Relaxed structures from a DFT study of a regular Si-Si bond near the interface of SiO2 on Si(001) (model 2)

They can include metastable forms and reference structures, such as a clean host or a free molecule. Learned potentials proposed many of the starting structures, and made any amorphous part.

A reaction's end (H9NO84Si167), relaxed in r2SCAN:
261
Lattice="12.1738 0 0 0 12.1738 0 0.0833 -0.0539 29.9199" pbc="T T T"
H 12.117 8.185 0.053
Si 9.065 6.953 0.199
Si 7.026 10.752 0.538
O 7.847 7.938 0.649
Si 4.102 5.246 0.664
Si 0.929 0.414 0.815
O 8.596 5.579 0.918
H 3.519 1.232 1.103
Si 10.055 3.013 1.081
O 3.848 6.796 1.052
Si 11.157 7.759 1.087
O 2.036 11.423 1.137
Si 4.904 1.76 1.212
Si 0.019 4.099 1.215
Si 10.903 11.648 1.253
Si 7.309 8.842 1.931
O 2.974 9.099 1.88
Si 6.136 0.055 2.209
Si 8.725 4.593 2.221
Si 1.124 2.337 2.297
Si 4.727 3.757 2.368
Si 3.529 7.649 2.41
Si 2.502 10.564 2.45
Si 9.909 1.154 2.473
Si 12.045 6.069 2.459
Si 10.983 9.658 2.46
Si 6.73 4.274 3.528
Si 5.578 8 3.499
Si 7.918 0.665 3.631
Si 9.021 9.189 3.614
Si 4.341 11.496 3.611
Si 2.947 3.005 3.679
Si 1.785 6.675 3.702
Si 10.262 5.458 3.814
Si 0.625 10.223 3.824
Si 11.634 1.813 3.87
Si 6.117 6.126 4.891
Si 3.665 1.162 4.975
Si 7.296 2.48 4.987
Si 2.378 4.837 5.05
Si 9.626 7.349 5.038
Si 4.927 9.712 5.012
Si 8.477 10.995 5.01
Si 0.035 12.106 5.125
Si 10.958 3.655 5.154
Si 1.209 8.429 5.165
Si 5.473 1.83 6.349
Si 4.279 5.479 6.305
Si 1.879 0.561 6.417
Si 9.098 3.034 6.424
Si 7.844 6.702 6.4
Si 11.487 7.885 6.428
Si 3.09 9.091 6.401
Si 6.692 10.359 6.401
Si 10.319 11.54 6.398
Si 0.602 4.267 6.484
Si 6.085 0.012 7.736
Si 4.866 3.659 7.716
Si 3.666 7.268 7.745
Si 9.725 1.193 7.761
Si 1.232 2.394 7.772
Si 8.486 4.873 7.764
Si 12.126 6.086 7.815
Si 7.266 8.529 7.764
Si 10.915 9.727 7.773
Si 2.468 10.916 7.772
Si 7.911 0.581 9.113
Si 11.568 1.776 9.125
Si 3.047 3.039 9.115
Si 6.674 4.247 9.124
Si 1.815 6.713 9.119
Si 5.453 7.912 9.129
Si 9.093 9.115 9.125
Si 0.596 10.331 9.104
Si 4.281 11.569 9.115
Si 10.303 5.46 9.157
Si 3.657 1.203 10.484
Si 7.283 2.389 10.466
Si 10.929 3.6 10.472
Si 2.415 4.873 10.462
Si 6.086 6.094 10.477
Si 9.706 7.311 10.496
Si 1.188 8.534 10.494
Si 4.861 9.754 10.484
Si 8.513 10.941 10.492
Si 12.175 12.124 10.513
Si 9.105 2.963 11.826
Si 0.574 4.264 11.81
Si 4.253 5.481 11.81
Si 3.009 9.2 11.828
Si 6.689 10.349 11.846
Si 1.846 0.57 11.862
Si 5.477 1.785 11.859
Si 7.893 6.721 11.862
Si 11.519 7.934 11.865
Si 10.349 11.482 11.882
Si 1.239 2.442 13.134
Si 8.492 4.823 13.118
Si 3.62 7.348 13.094
Si 9.706 1.126 13.207
Si 4.898 3.651 13.164
Si 12.069 6.073 13.172
Si 7.344 8.586 13.234
Si 2.423 10.95 13.328
Si 6.028 12.117 13.254
Si 10.937 9.694 13.351
Si 11.599 1.776 14.447
Si 1.769 6.752 14.38
Si 5.434 7.984 14.435
Si 3.081 3.031 14.486
Si 6.72 4.268 14.534
Si 10.235 5.406 14.542
Si 7.87 0.491 14.59
Si 0.599 10.342 14.737
Si 4.258 11.504 14.74
Si 9.13 9.039 14.763
Si 2.533 4.979 15.656
Si 6.226 6.244 15.743
Si 7.393 2.42 15.842
Si 10.965 3.553 15.803
Si 12.173 0.123 15.995
Si 3.666 1.284 15.96
Si 1.21 8.398 15.978
Si 9.372 6.969 16.089
Si 4.858 9.572 16.097
Si 8.499 10.931 16.122
O 7.655 6.873 16.327
Si 0.628 4.478 16.922
Si 4.169 6.043 17.017
Si 11.559 7.34 17.089
Si 10.122 0.199 17.204
Si 5.564 1.993 17.198
Si 9.349 2.469 17.188
Si 1.797 0.905 17.342
Si 3.226 8.25 17.287
Si 6.743 9.979 17.517
O 12.185 5.876 17.559
H 8.541 5.049 17.671
N 9.262 5.754 17.769
O 5.315 3.367 18.04
H 10.118 5.288 18.056
H 2.177 11.954 18.235
O 6.028 0.902 18.306
Si 1.459 3 18.5
H 8.97 6.354 18.544
O 11.309 7.981 18.577
O 9.089 3.125 18.71
Si 4.253 4.411 18.681
O 3.013 8.564 18.895
O 2.893 3.59 19.04
Si 6.04 11.623 19.001
O 9.986 10.17 19.138
Si 7.23 8.458 19.367
Si 10.546 11.668 19.378
O 6.283 7.118 19.464
O 8.805 7.94 19.518
Si 10.272 8.663 19.577
O 4.563 11.374 19.632
O 0.448 2.938 19.774
O 12.112 11.712 19.845
O 4.884 4.943 20.076
O 7.125 11.652 20.214
Si 8.89 3.103 20.326
Si 2.96 8.35 20.5
O 9.696 0.064 20.639
Si 5.396 6.371 20.625
H 6.93 9.224 20.596
O 7.89 1.913 20.741
O 2.369 0.043 20.82
O 8.225 4.457 20.938
O 1.464 7.925 20.949
O 10.326 2.886 21.022
O 4.097 7.283 20.974
O 10.998 8.696 21.008
Si 3.692 11.281 20.984
Si 8.16 0.356 21.078
Si 11.92 2.757 21.211
O 3.268 9.749 21.231
Si 0.79 12.114 21.178
Si 12.224 7.922 21.737
O 0.21 1.32 21.782
O 11.73 6.386 21.801
O 6.341 6.017 21.901
O 4.6 11.729 22.235
O 0.172 3.869 22.284
Si 7.344 4.792 22.283
O 0.667 10.973 22.289
H 7.994 0.074 22.504
O 6.553 3.453 22.753
Si 12.035 5.297 22.946
O 0.146 8.632 23.2
O 8.279 5.221 23.54
Si 12.237 10.213 23.564
O 1.171 5.809 23.719
Si 4.615 0.022 23.778
O 4.964 1.592 23.762
O 10.72 10.749 23.779
O 10.836 5.299 24.011
Si 6.115 2.658 24.096
O 3.154 11.919 24.415
Si 9.439 4.791 24.596
O 5.726 11.419 24.641
O 9.566 3.178 24.719
O 7.348 1.859 24.795
O 8.217 10.637 24.772
O 6.322 8.89 24.947
O 0.969 10.515 24.878
O 3.252 5.218 25.01
O 5.623 6.356 24.957
Si 9.738 11.098 25.019
O 5.509 3.746 25.114
O 9.675 0.541 25.218
Si 1.669 5.41 25.189
Si 8.844 1.919 25.427
Si 6.738 10.397 25.353
Si 4.756 5.104 25.509
Si 2.396 10.99 25.493
O 0.986 3.982 25.594
Si 6.053 7.611 25.88
O 3.316 9.715 25.878
O 9.194 5.465 26.051
O 1.298 6.621 26.202
O 10.323 10.184 26.214
O 2.921 2.47 26.561
O 7.387 7.261 26.723
O 0.459 1.561 26.809
Si 1.382 2.919 26.761
O 4.859 7.915 26.926
O 2.164 11.767 26.888
O 8.764 2.232 27.009
O 6.685 10.537 26.984
O 4.732 5.176 27.125
H 3.627 2.66 27.188
Si 8.282 6.031 27.265
Si 3.735 9.006 27.283
O 12.026 8.506 27.491
Si 1.101 7.437 27.591
Si 11.137 9.879 27.566
Si 0.909 0.239 27.669
O 7.307 4.822 27.756
O 12.015 11.214 27.847
O 2.432 8.307 27.932
O 5.433 2.926 28.079
O 1.129 3.706 28.133
Si 5.774 4.518 28.156
O 5.513 0.301 28.254
O 4.422 10.064 28.312
Si 5.84 10.874 28.356
O 9.279 0.154 28.483
Si 8.875 1.724 28.524
O 9.161 6.591 28.51
O 0.927 6.287 28.738
O 10.007 9.791 28.75
Si 5.865 1.68 29.038
O 1.271 0.755 29.166
O 7.459 1.829 29.292
Si 1.311 4.791 29.296
O 9.88 2.65 29.387
O 5.495 5.13 29.617
Si 9.391 11.097 29.575
O 2.885 4.712 29.739

A reaction's end (H9NO84Si167), relaxed in r2SCAN:
261
Lattice="12.1738 0 0 0 12.1738 0 0.0833 -0.0539 29.9199" pbc="T T T"
H 12.107 8.188 0.05
Si 9.055 6.96 0.203
Si 7.022 10.757 0.535
Si 4.099 5.253 0.66
O 7.837 7.943 0.654
Si 0.922 0.421 0.818
O 8.588 5.585 0.919
O 3.849 6.804 1.049
H 3.51 1.241 1.105
Si 10.048 3.021 1.083
Si 11.149 7.765 1.086
O 2.03 11.431 1.134
Si 4.896 1.768 1.211
Si 0.012 4.107 1.211
Si 10.897 11.655 1.256
Si 7.301 8.85 1.934
O 2.97 9.106 1.874
Si 6.13 0.061 2.205
Si 8.718 4.601 2.224
Si 1.117 2.346 2.295
Si 4.723 3.765 2.364
Si 3.524 7.656 2.405
Si 2.497 10.57 2.445
Si 9.9 1.161 2.472
Si 12.039 6.076 2.456
Si 10.976 9.664 2.459
Si 6.723 4.281 3.529
Si 5.571 8.006 3.501
Si 7.909 0.671 3.628
Si 9.014 9.196 3.614
Si 4.336 11.502 3.607
Si 2.942 3.013 3.674
Si 1.78 6.682 3.695
Si 10.255 5.468 3.813
Si 0.62 10.229 3.818
Si 11.625 1.824 3.865
Si 6.11 6.132 4.894
Si 3.659 1.169 4.968
Si 7.288 2.486 4.985
Si 2.374 4.845 5.044
Si 9.618 7.357 5.038
Si 4.92 9.72 5.01
Si 8.469 11.002 5.009
Si 0.026 12.114 5.112
Si 10.951 3.665 5.15
Si 1.202 8.434 5.158
Si 5.466 1.835 6.345
Si 4.271 5.479 6.307
Si 1.867 0.572 6.401
Si 9.092 3.043 6.419
Si 7.837 6.712 6.403
Si 11.48 7.893 6.423
Si 3.082 9.095 6.394
Si 6.683 10.369 6.402
Si 10.315 11.547 6.388
Si 0.597 4.278 6.476
Si 6.075 0.022 7.738
Si 9.725 1.199 7.748
Si 4.857 3.656 7.72
Si 3.657 7.272 7.739
Si 2.448 10.926 7.75
Si 1.228 2.405 7.76
Si 8.479 4.879 7.762
Si 12.119 6.094 7.809
Si 7.258 8.541 7.768
Si 10.912 9.736 7.766
Si 7.913 0.595 9.101
Si 11.567 1.786 9.11
Si 3.037 3.032 9.119
Si 6.668 4.249 9.124
Si 1.808 6.717 9.114
Si 5.44 7.919 9.127
Si 9.09 9.135 9.122
Si 0.591 10.339 9.097
Si 4.248 11.581 9.094
Si 10.299 5.464 9.151
Si 3.63 1.188 10.496
Si 7.294 2.396 10.465
Si 10.928 3.603 10.463
Si 2.41 4.874 10.453
Si 6.071 6.096 10.475
Si 9.701 7.323 10.479
Si 1.187 8.541 10.488
Si 4.811 9.768 10.457
Si 8.513 10.966 10.491
Si 12.178 12.139 10.498
Si 5.478 1.77 11.827
Si 9.114 2.983 11.837
Si 0.578 4.247 11.797
Si 4.24 5.478 11.811
Si 7.888 6.732 11.841
Si 11.516 7.94 11.844
Si 2.995 9.19 11.85
Si 6.635 10.395 11.78
Si 1.823 0.539 11.9
Si 10.357 11.541 11.874
Si 1.231 2.432 13.148
Si 4.911 3.628 13.121
Si 8.517 4.859 13.125
Si 12.081 6.071 13.132
Si 3.612 7.336 13.119
Si 7.242 8.622 13.133
Si 9.735 1.173 13.247
Si 6.012 12.121 13.248
Si 10.941 9.731 13.296
Si 2.379 10.898 13.392
Si 3.125 2.962 14.45
Si 1.76 6.694 14.391
Si 11.607 1.875 14.536
Si 6.717 4.265 14.49
Si 10.272 5.488 14.547
Si 5.434 7.96 14.462
Si 7.855 0.537 14.574
Si 9.002 9.263 14.559
Si 0.526 10.259 14.826
Si 4.258 11.466 14.751
Si 2.633 4.913 15.593
Si 6.227 6.186 15.749
Si 9.168 7.247 15.713
Si 7.422 2.466 15.813
Si 11.037 3.729 15.933
Si 12.151 0.128 16.022
Si 3.698 1.246 15.972
Si 1.045 8.191 16.062
Si 4.828 9.53 16.123
Si 8.455 11.008 16.132
O 7.718 6.704 16.35
H 9.944 7.793 16.867
Si 0.894 4.381 17.014
Si 4.192 5.987 17.025
Si 10.095 0.283 17.233
Si 5.624 1.978 17.183
Si 9.359 2.606 17.188
Si 3.158 8.169 17.29
Si 1.851 0.751 17.366
Si 6.751 9.932 17.532
Si 11.813 6.877 17.659
N 10.483 5.764 17.846
O 0.819 5.775 17.959
O 5.405 3.328 18.069
H 9.555 6.099 18.063
H 2.241 11.718 18.142
O 6.12 0.843 18.232
Si 1.599 2.812 18.539
H 10.711 5.024 18.499
O 9.036 3.283 18.677
Si 4.316 4.349 18.7
O 11.619 7.994 18.812
O 2.967 8.491 18.897
O 10.124 10.121 19.048
Si 6.05 11.602 19
O 3.013 3.447 19.087
O 8.955 7.882 19.441
Si 7.38 8.401 19.356
Si 10.552 11.65 19.371
O 6.356 7.125 19.499
Si 10.387 8.648 19.619
O 4.55 11.438 19.603
O 0.537 2.871 19.774
O 12.113 11.752 19.851
O 4.928 4.949 20.071
Si 8.897 3.135 20.287
O 7.087 11.645 20.25
Si 2.965 8.334 20.509
O 7.927 1.903 20.645
Si 5.436 6.377 20.63
H 7.166 9.206 20.578
O 9.67 12.127 20.649
O 2.362 0.054 20.821
O 10.359 2.844 20.903
O 8.271 4.453 20.999
O 4.128 7.284 20.967
O 1.486 7.942 21.036
Si 3.692 11.3 20.962
Si 8.155 0.359 21.064
O 10.994 8.773 21.108
Si 11.94 2.741 21.182
O 3.3 9.757 21.179
Si 0.786 12.122 21.194
O 0.208 1.323 21.818
O 11.709 6.431 21.821
Si 12.229 7.961 21.797
O 6.353 6.008 21.923
O 0.137 3.894 22.231
O 4.591 11.734 22.226
Si 7.356 4.787 22.312
O 0.673 10.969 22.297
H 7.981 0.16 22.504
O 6.571 3.435 22.755
Si 12.018 5.308 22.93
O 0.162 8.648 23.27
O 8.259 5.225 23.589
Si 0.065 10.238 23.59
O 1.163 5.795 23.704
Si 4.614 0.024 23.768
O 4.964 1.593 23.758
O 10.723 10.777 23.789
O 10.828 5.29 24.006
Si 6.114 2.655 24.1
O 3.157 11.931 24.419
Si 9.441 4.79 24.616
O 5.725 11.416 24.628
O 9.562 3.176 24.73
O 7.338 1.858 24.815
O 8.216 10.642 24.77
O 5.606 6.361 24.949
O 6.323 8.89 24.942
O 0.962 10.564 24.903
O 3.24 5.218 25.01
Si 9.733 11.106 25.026
O 5.502 3.752 25.104
O 9.667 0.545 25.242
Si 1.656 5.408 25.179
Si 6.735 10.399 25.346
Si 8.835 1.922 25.441
Si 4.746 5.106 25.503
Si 2.402 11.012 25.506
O 0.971 3.983 25.59
Si 6.05 7.611 25.872
O 3.312 9.727 25.881
O 9.217 5.463 26.075
O 1.284 6.622 26.19
O 10.317 10.184 26.218
O 2.92 2.491 26.54
O 7.386 7.253 26.709
O 0.458 1.563 26.808
Si 1.377 2.923 26.755
O 4.86 7.922 26.921
O 2.181 11.787 26.906
O 8.753 2.243 27.02
O 6.677 10.542 26.978
O 4.731 5.179 27.119
H 3.62 2.644 27.183
Si 8.281 6.032 27.268
Si 3.733 9.009 27.28
O 12.023 8.509 27.488
Si 1.096 7.437 27.581
Si 11.137 9.882 27.566
Si 0.91 0.245 27.672
O 7.306 4.824 27.757
O 12.021 11.215 27.843
O 2.43 8.302 27.922
O 5.433 2.928 28.075
O 1.131 3.705 28.132
Si 5.771 4.521 28.151
O 5.506 0.304 28.255
O 4.419 10.064 28.315
Si 5.834 10.876 28.352
O 9.279 0.161 28.487
Si 8.868 1.729 28.532
O 9.15 6.604 28.515
O 0.921 6.289 28.729
O 10.009 9.798 28.754
Si 5.859 1.683 29.038
O 1.259 0.766 29.17
O 7.452 1.825 29.301
Si 1.305 4.794 29.291
O 9.871 2.66 29.391
O 5.49 5.133 29.612
Si 9.389 11.102 29.575
O 2.878 4.721 29.74

A reaction's end (H9NO84Si167), relaxed in r2SCAN:
261
Lattice="12.1738 0 0 0 12.1738 0 0.0833 -0.0539 29.9199" pbc="T T T"
H 12.117 8.18 0.055
Si 9.062 6.947 0.203
Si 7.028 10.749 0.545
Si 4.107 5.246 0.669
O 7.847 7.934 0.654
Si 0.932 0.413 0.824
O 8.597 5.575 0.927
H 3.525 1.23 1.114
Si 10.06 3.009 1.089
O 3.864 6.798 1.055
Si 11.159 7.753 1.089
O 2.04 11.422 1.138
Si 4.91 1.759 1.219
Si 0.024 4.094 1.215
Si 10.907 11.645 1.259
Si 7.314 8.838 1.938
O 2.984 9.097 1.881
Si 6.143 0.053 2.215
Si 8.731 4.588 2.23
Si 1.131 2.335 2.303
Si 4.734 3.756 2.372
Si 3.538 7.648 2.413
Si 9.917 1.151 2.482
Si 12.052 6.064 2.46
Si 10.988 9.653 2.462
Si 2.509 10.561 2.45
Si 6.737 4.267 3.536
Si 5.585 7.995 3.505
Si 7.927 0.657 3.638
Si 9.028 9.181 3.619
Si 4.349 11.491 3.615
Si 2.956 3 3.684
Si 1.794 6.671 3.702
Si 10.271 5.453 3.819
Si 0.633 10.217 3.825
Si 11.643 1.809 3.877
Si 6.127 6.12 4.898
Si 3.675 1.156 4.979
Si 7.305 2.472 4.993
Si 9.636 7.343 5.044
Si 4.936 9.708 5.016
Si 8.488 10.986 5.018
Si 2.389 4.833 5.053
Si 0.046 12.099 5.128
Si 10.967 3.651 5.16
Si 1.219 8.424 5.167
Si 4.289 5.47 6.311
Si 1.891 0.553 6.42
Si 5.485 1.82 6.354
Si 9.108 3.026 6.429
Si 7.855 6.696 6.406
Si 11.499 7.878 6.433
Si 3.101 9.083 6.404
Si 6.701 10.351 6.407
Si 10.334 11.529 6.402
Si 0.615 4.262 6.487
Si 6.093 0.002 7.743
Si 4.88 3.648 7.72
Si 3.677 7.261 7.748
Si 9.738 1.182 7.761
Si 1.248 2.389 7.773
Si 8.497 4.865 7.769
Si 12.139 6.079 7.82
Si 7.278 8.522 7.772
Si 10.935 9.718 7.782
Si 2.48 10.907 7.777
Si 7.923 0.569 9.112
Si 11.582 1.765 9.121
Si 3.066 3.024 9.118
Si 6.685 4.238 9.132
Si 1.83 6.703 9.124
Si 5.463 7.902 9.135
Si 9.108 9.109 9.13
Si 0.618 10.317 9.117
Si 4.289 11.556 9.125
Si 10.317 5.449 9.159
Si 3.661 1.187 10.497
Si 7.295 2.375 10.465
Si 10.944 3.586 10.469
Si 2.439 4.86 10.458
Si 6.093 6.086 10.487
Si 9.725 7.304 10.494
Si 1.221 8.52 10.513
Si 4.867 9.739 10.495
Si 8.528 10.935 10.499
Si 12.193 12.119 10.512
Si 9.119 2.947 11.822
Si 0.602 4.237 11.792
Si 4.262 5.472 11.826
Si 6.697 10.343 11.845
Si 1.852 0.545 11.884
Si 5.491 1.767 11.856
Si 7.912 6.713 11.857
Si 11.54 7.919 11.863
Si 3.041 9.17 11.871
Si 10.368 11.489 11.881
Si 1.248 2.427 13.143
Si 8.507 4.812 13.103
Si 12.128 6.051 13.14
Si 9.721 1.126 13.223
Si 4.91 3.631 13.156
Si 3.659 7.32 13.159
Si 7.348 8.576 13.23
Si 10.985 9.707 13.331
Si 6.03 12.1 13.258
Si 2.417 10.919 13.359
Si 1.77 6.751 14.419
Si 11.604 1.796 14.478
Si 3.103 2.999 14.485
Si 6.731 4.256 14.517
Si 10.278 5.414 14.479
Si 5.503 7.94 14.511
Si 7.868 0.487 14.587
Si 9.14 9.143 14.71
Si 4.264 11.476 14.747
Si 0.606 10.279 14.789
Si 2.575 4.953 15.638
Si 7.384 2.419 15.819
Si 10.972 3.601 15.829
Si 6.322 6.179 15.819
Si 9.383 7.093 15.88
Si 12.169 0.107 15.999
Si 3.676 1.254 15.971
Si 0.994 8.266 16.063
Si 4.817 9.539 16.114
Si 8.483 10.955 16.156
O 7.844 6.614 16.445
Si 0.696 4.45 16.93
Si 4.189 6.024 17.028
Si 10.119 0.237 17.218
Si 5.574 1.985 17.2
Si 9.315 2.507 17.171
Si 3.124 8.208 17.265
Si 1.807 0.849 17.352
Si 11.248 7.027 17.406
Si 6.712 9.96 17.529
O 0.233 5.87 17.644
O 5.32 3.339 18.069
H 2.186 11.878 18.22
O 6.088 0.886 18.28
H 9.986 4.859 18.255
Si 1.479 2.942 18.496
N 10.108 5.801 18.613
O 11.287 8.091 18.644
O 9.008 3.168 18.686
Si 4.251 4.386 18.693
H 9.185 6.152 18.854
O 2.987 8.537 18.882
Si 6.051 11.625 19.01
O 2.899 3.549 19.055
O 9.927 10.243 19.195
Si 7.186 8.459 19.394
Si 10.532 11.726 19.402
H 10.63 5.712 19.484
O 6.268 7.099 19.479
O 8.768 8.012 19.606
Si 10.225 8.747 19.648
O 4.565 11.432 19.639
O 0.433 2.924 19.749
O 12.1 11.735 19.866
O 4.858 4.933 20.094
O 7.14 11.655 20.221
Si 8.844 3.129 20.308
Si 2.937 8.355 20.485
Si 5.364 6.366 20.635
H 6.801 9.232 20.596
O 9.697 0.141 20.666
O 7.854 1.938 20.734
O 2.36 0.071 20.834
O 8.199 4.481 20.947
O 10.304 2.925 20.964
O 4.066 7.284 20.975
O 1.439 7.954 20.956
Si 3.682 11.301 20.98
Si 8.148 0.388 21.087
O 10.973 8.77 21.071
Si 0.781 -0.033 21.197
Si 11.895 2.773 21.183
O 3.257 9.765 21.192
O 0.185 1.349 21.788
O 11.697 6.431 21.797
Si 12.208 7.969 21.757
O 6.302 6.02 21.921
O 0.141 3.909 22.234
O 4.586 11.718 22.246
Si 7.315 4.803 22.295
O 0.668 11.007 22.317
H 7.975 0.117 22.515
O 6.543 3.453 22.762
Si 12.009 5.322 22.929
O 0.159 8.656 23.227
O 8.254 5.234 23.549
Si 12.235 10.239 23.587
O 1.146 5.818 23.708
Si 4.607 0.02 23.784
O 4.958 1.589 23.76
O 10.715 10.764 23.791
O 10.811 5.306 23.993
Si 6.099 2.661 24.104
O 3.148 11.927 24.429
Si 9.421 4.799 24.595
O 5.719 11.42 24.65
O 9.547 3.186 24.715
O 7.33 1.87 24.816
O 8.21 10.639 24.778
O 0.959 10.54 24.905
O 3.231 5.237 25.005
O 5.61 6.355 24.965
O 6.313 8.89 24.951
Si 9.727 11.107 25.028
O 5.48 3.748 25.112
O 9.659 0.55 25.224
Si 1.646 5.419 25.18
Si 8.831 1.929 25.435
Si 6.73 10.396 25.359
Si 4.732 5.107 25.511
Si 2.394 11.003 25.512
O 0.966 3.99 25.586
Si 6.045 7.611 25.884
O 3.31 9.724 25.891
O 9.189 5.471 26.053
O 1.274 6.629 26.195
O 10.316 10.195 26.224
O 2.919 2.494 26.515
Si 1.379 2.926 26.748
O 7.38 7.264 26.725
O 0.458 1.567 26.813
O 4.851 7.916 26.93
O 2.171 11.783 26.907
O 8.769 2.243 27.016
O 6.679 10.532 26.99
O 4.709 5.171 27.128
H 3.618 2.624 27.165
Si 8.271 6.03 27.266
Si 3.729 9.007 27.292
O 12.019 8.511 27.495
Si 1.091 7.438 27.59
Si 11.133 9.886 27.572
Si 0.906 0.248 27.679
O 7.291 4.82 27.741
O 2.424 8.304 27.933
O 12.016 11.219 27.851
O 5.424 2.919 28.076
O 1.151 3.708 28.127
Si 5.76 4.512 28.15
O 5.51 0.297 28.262
O 4.418 10.06 28.325
Si 5.837 10.869 28.365
O 9.278 0.158 28.49
Si 8.874 1.728 28.53
O 9.15 6.582 28.515
O 0.922 6.284 28.733
O 10.006 9.795 28.757
Si 5.862 1.679 29.041
O 1.265 0.763 29.175
O 7.456 1.833 29.292
Si 1.313 4.79 29.295
O 9.88 2.65 29.395
O 5.494 5.122 29.614
Si 9.39 11.1 29.582
O 2.883 4.719 29.751
